{"compound": "AlB2N2P", "space_group": "P3m1", "method": "LDA", "computed bandgap [eV]": 0.76}
{"compound": "Zn3S2Se", "space_group": "R3m", "method": "r²SCAN", "ΔH_f [eV/atom]": -0.93}
{"compound": "ordered TaInOBr0.5Cl3.5", "space_group": "P1", "method": "r2SCAN+rVV10", "remark": "doubtful", "conduction-band effective mass [m0]": 0.87}
{"compound": "NiAl2", "space_group": "Fm-3m", "method": "PBEsol", "elastic tensor component C44 [GPa]": 53.39, "VRH Poisson's ratio": 0.302, "polycrystalline P-wave velocity [km s⁻¹]": 6.823, "shear sound speed (polycrystalline) [km s⁻¹]": 3.633, "Debye temperature from elastic constants [K]": 490.7}
{"compound": "LaNiO2", "space_group": "P4/mmm", "system": "+2.4% uniaxial strain along [001]", "method": "r²SCAN", "net magnetic moment μ [μ_B/atom]": 0.23}
{"compound": "intermetallic IrNiFe2Ag3", "space_group": "Cm", "method": "r²SCAN", "V/N [Å3/atom]": 14.7}
{"compound": "Fe5Si", "space_group": "P-62m", "system": "+1% biaxial strain in the (0001) plane", "method": "BLYP", "remark": "doubtful", "energy difference ΔE with respect to the unstrained lattice [meV atom⁻¹]": 2.208, "⟨σ_∥⟩ (tension positive) [GPa]": 2.269}
{"compound": "CoNi2In3", "space_group": "P4/mmm", "method": "OFR2", "V/N [Å3/atom]": 14.8}
{"compound": "intermetallic LaPd4Zn", "space_group": "F-43m", "method": "HSE06", "remark": "doubtful: it includes the strain energy of another functional's geometry", "ΔH_f [eV/atom]": -0.76}
{"compound": "manganese zinc telluride (MnZn3Te4)", "space_group": "R3m", "system": "uud state", "method": "LDA+U", "net magnetic moment μ [μ_B/atom]": 0.21}
{"compound": "Cu2MnGeS2Te2", "space_group": "C2", "method": "SevenNet-l3i5 (machine-learned potential)", "remark": "without LO-TO splitting", "maximum zone-center phonon frequency (no LO-TO splitting) [cm⁻¹]": 290}
{"compound": "AgNCO", "space_group": "Pm", "system": "Pm site ordering, fraction of unlike pairs = 100%", "method": "RPA@r2SCAN", "relative energy E_rel (reference: P21/m ordering) [meV atom⁻¹]": 43.22}
{"compound": "Ni3GeSe4", "space_group": "Amm2", "method": "MACE-MPA-0 (machine-learned potential)", "V/N [Å3/atom]": 19.8}
{"compound": "intermetallic Ti8CoIr", "space_group": "P2_1/m", "system": "strained +2.25% in shear between [001] and [100]", "method": "OFR2", "computed bandgap [eV]": 0.00}
{"compound": "intermetallic FePtNi4", "space_group": "C2/m", "method": "MVS", "average DOS within approximately ±0.2 eV of the Fermi level [states/eV per atom]": 0.765, "spin polarisation in the vicinity of the Fermi level [%]": -65.62, "maximum site-projected spin moment [Bohr magnetons]": 3.123}
{"compound": "PbBF5", "space_group": "Pmn21", "method": "HSE12", "computed smallest valence-to-conduction band gap at the same k-point [eV]": 7.617, "median of the energy distribution of optical transitions [eV]": 11.75}
{"compound": "Cs2TeO2F4", "space_group": "I4/mmm", "method": "SevenNet-l3i5 (machine-learned potential)", "ΔH_f [eV/atom]": -2.12}
{"compound": "intermetallic Ba2Au3", "space_group": "R-3m", "method": "r²SCAN", "average DOS within approximately ±0.2 eV of the Fermi level [states/eV per atom]": 0.517}
{"compound": "orthorhombic chromium monoboride", "system": "strained +3% in shear between [001] and [010]", "method": "r²SCAN", "computed bandgap [eV]": 0.00, "experiment": "unstrained CrB (orthorhombic, Bf type, Cmcm): band gap = 0 eV (metallic, no gap)"}
{"compound": "thallium lead bromide (Tl2PbBr4)", "space_group": "C2/m", "system": "uniaxially strained by -3.6% along [100], zero transverse strain", "method": "PET-OMAD-S (machine-learned potential)", "energy difference ΔE with respect to the unstrained lattice [meV atom⁻¹]": 1.650, "longitudinal stress in uniaxial tension (+) or compression (−) [GPa]": -0.428}
{"compound": "vanadium oxide (V2O)", "space_group": "P-3m1", "system": "cell parameters taken from Ti2O", "method": "r²SCAN", "mean nearest-neighbour (NN) spacing [Å]": 2.139, "average distance from the V site to its 3 nearest neighbors [Å]": 2.139}
{"compound": "Ti3Mo2C2N3", "space_group": "R3m", "method": "WC", "average DOS within approximately ±0.2 eV of the Fermi level [states/eV per atom]": 0.449}
{"compound": "Ca3Mg2Ge4", "space_group": "C2/m", "method": "SevenNet-0 (machine-learned potential)", "ΔH_f [eV/atom]": -0.55}
{"compound": "lutetium copper oxide (LuCu2O4)", "space_group": "I4_1/a", "system": "[001] axis strained uniaxially by +2%", "method": "PBEsol+DMFT", "max. long-lived d moment (PM state) [Bohr magnetons]": 0.322, "largest instantaneous d-shell magnetic moment [Bohr magnetons]": 0.863, "m*/m_band": 2.029}